Simulation summary

formula, symmetry, functional, remark, ΔHf [eV per atom], observed
Zr3PtCu2Al3, P-62m, MACE-MPA-0 (machine-learned potential), -, -0.65, -
ScTaS4, P2/m, r2SCAN+D3(BJ), -, -1.59, -
Sr3MgIn, Cmcm, DFT-r2SCAN, -, -0.27, -
Co5Pd4Ni, P3m1, AM05, -, 0.09, -
A15 Nb3Te, -, DFT-HSE06, -, -0.32, -
Rb2NaLiCu2As2, Pm, AM05, doubtful: it includes the strain energy of another functional's geometry, -0.29, -
La2Pt3PdSn2, P3m1, DFT-HSE06, doubtful: it includes the strain energy of another functional's geometry, -1.09, -
Pd8Cu, I4/mmm, PET-OMat-S (machine-learned potential), -, -0.03, -
K3MoO3F3, R3, DFT-PBEsol, -, -2.50, -
scheelite-type CaMoO4, I41/a, mBEEF, -, -2.83, formation enthalpy -1546.8 kJ/mol (298 K)
NiAl5, P-3m1, DFT-r2SCAN, -, -0.15, -
Ta3V2Mo3, Immm, DFT-HSE06, doubtful: it includes the strain energy of another functional's geometry, -0.16, -
AuRhO2, P63/mmc, r2SCAN+D3(BJ), -, -0.65, -
AuIn, P63/mmc, optB86b-vdW, doubtful: it includes the strain energy of another functional's geometry, -0.20, AuIn (phase not stated): formation enthalpy -10.8 kcal/mol (298.15 K)
Sr4Ir4Ga2SiGe, I4mm, DFT-r2SCAN, -, -0.69, -
Sb4SeTe5, Imm2, DFT-r2SCAN, -, 0.03, -